First-principles data

When the reaction Mo(C6H6)2* → Mo(cyclo[CCHCHCHCHCH])(C6H6)* + H* on Mo(110) precovered with 1.1 C6H6 per nm² (1.75 nm² cell) is calculated with optB88-vdW//rev-vdW-DF2 (remark: the same calculation in rev-vdW-DF2 missed its lab check on clean surfaces' barriers; any barrier to entering the layer is left out), the E_TS − E(gas-phase reactant) is -0.81 eV.
When the dissociation of TiI₄* into TiI₃* and I* on the Si-terminated C54 TiSi₂(111) surface precovered with 10.3 Cl atoms/nm² (1.36 nm² cell) is calculated with RPBE//rev-vdW-DF2 (remark: the layer has a lower arrangement that the search missed; the surface itself rearranges; counts from the reactant's rearranged layer; the top may be too high, as its layer is in a higher form than the reactant's; may include a further rebuilding of the surface), the E_TS − E(gas-phase reactant) is 2.12 eV.
When the reaction SiO* → O* + Si* on Al/Ir-terminated IrAl(110) is calculated with rev-vdW-DF2 (remark: this method missed its lab check; only an estimate, as no saddle converged), the E_TS − E(gas-phase reactant) is -2.36 eV.
We ran r2SCAN+rVV10//rev-vdW-DF2 on the reaction Ru(EtCp)(dmpd)* → Ru(EtCp)* + dmpd* on Ru(0001) precovered with 0.6 dmpd per nm² (1.59 nm² cell, dmpd: 2,4-dimethylpentadienyl) (remark: the same calculation in rev-vdW-DF2 missed its lab check on clean surfaces' barriers; the path may rise further; any barrier to entering the layer is left out; only an estimate, as no saddle converged; further bonds break past the saddle) and found that its E_TS − E(gas-phase reactant) is -0.69 eV.
When bond cleavage in NH₃* to yield NH₂* and H* on Ir(111) with an acetylacetonate adlayer of 1.9 ligands nm⁻² (1.61 nm² cell, acac: acetylacetonate) is calculated with RPBE//rev-vdW-DF2 (remark: any barrier to entering the layer is left out), the E_TS − E(gas-phase reactant) is 0.76 eV.
We ran RPBE//rev-vdW-DF2 on the elementary step Al(CH₃)₃* → Al(CH₃)₂* + CH₃* on Rh(111) at an Cl precoverage of 6.0 nm⁻² (1.01 nm² cell) (remark: the layer rearranges into a higher form than its reference, and a lower one may exist) and found that its E_TS − E(gas-phase reactant) is 0.25 eV and its ΔΔE_TS (covered − clean, each vs. gas phase) is 1.09 eV.
When SiCl₃CH₃(ads) → SiCl₂CH₃(ads) + Cl(ads) on Si-terminated TaSi₂(101̄2) is calculated with RPBE//rev-vdW-DF2, the E_TS − E(gas-phase reactant) is 1.10 eV.
We ran optB88-vdW//rev-vdW-DF2 on Si₂H₆* → SiH₃SiH₂* + H* on the Mo/Si-terminated (110) surface of tetragonal MoSi₂ (remark: the same calculation in rev-vdW-DF2 missed its lab check; it probably has a faster way to split) and found that its E_TS − E(gas-phase reactant) is -1.13 eV.
When the reaction AlH3(N(CH3)3)* → AlH3* + N(CH3)3* on Al/Ni-terminated NiAl(110) precovered with 6.4 Cl per nm² (0.94 nm² cell) is calculated with RPBE//rev-vdW-DF2 (remark: the search may have missed a lower arrangement of the layer; only an estimate, as no saddle converged), the E_TS − E(gas-phase reactant) is -0.28 eV.
We ran RPBE//rev-vdW-DF2 on CO₂(ads) → CO(ads) + O(ads) on Si-terminated NbSi₂(101̄2) and found that its E_TS − E(gas-phase reactant) is 0.55 eV.